Simulation summary

1. La4O4TeS [Cmmm]: DFT-r2SCAN mean S–neighbor distance (22 nearest neighbors) 3.796 angstrom